| Crystal | Symmetry | System | Method | Result | experimental value |
|---|---|---|---|---|---|
| Hg3Mg5S7Se | P3m1, No. 156 | - | DFT-LDA | mean electron mass 0.14 m_e | - |
| CaPdBN | P4/nmm, No. 129 | +2% biaxial strain in the (110) plane | r2SCAN meta-GGA | lattice constant a 3.791 Å; lattice constant c 7.760 Å; density 5.103 g/cm³; mean distance to the nearest neighbour 1.871 Å; shortest distance from B to its first shell of neighbours 1.369 Å; longest distance from B to its first shell of neighbours 1.369 Å | unstrained CaPdBN (tetragonal, P4/nmm): a = 3.774, c = 7.609 Å |
| MnCoFe2Ni2 | P2/m | on the lattice of MnCoPt2Ni2 | PBEsol+DMFT | largest lasting moment of a d shell in the paramagnet 3.495 μB; largest instantaneous moment of a d shell 3.664 μB | - |
| YAgCuPb | F-43m | - | optPBE-vdW | density of states within about 0.2 eV of the Fermi level 0.358 states/eV per atom; mean Fermi velocity 8.206 10⁵ m/s | - |
| PbSn2ZnS4 | P4mm, No. 99 | - | PET-MAD-S 1.6 (machine-learned potential) | volume 23.7 Å³/atom | - |
| In2GaTe2S | P4mm, No. 99 | at 1 GPa | TM | density of states within about 0.2 eV of the Fermi level 0.382 states/eV per atom | - |
| Pb2ZnHgTe4 | Cmmm | - | HSE06 hybrid DFT | calculated band gap 0.42 eV | - |
| NbRu4Al3 | P4/mmm, No. 123 | - | DFT (PBEsol) | volume 13.8 Å³/atom | - |
| YAgAl | Pnma, No. 62 | - | PET-OMat-S (machine-learned potential) | lowest optical phonon at the zone centre (negative if imaginary) 59.88 cm⁻¹ | - |
| TaFeSb | P63mc, No. 186 | - | SCAN+rVV10 | energy of formation 0.00 eV/atom | - |
| Fe7Si | I4/mmm, No. 139 | - | DFT (PBEsol) | density 8.101 g/cm³; mean distance to the nearest neighbour 2.397 Å; lattice constant a 3.940 Å; lattice constant c 11.06 Å; mean distance from the Si site to its 14 nearest neighbours 2.566 Å | Fe7Si (phase not stated): density = 7.49 g/cm³ (initial density of shock-wave samples) |
| Li3N | P6/mmm | - | TASK | calculated smallest direct gap 2.073 eV | - |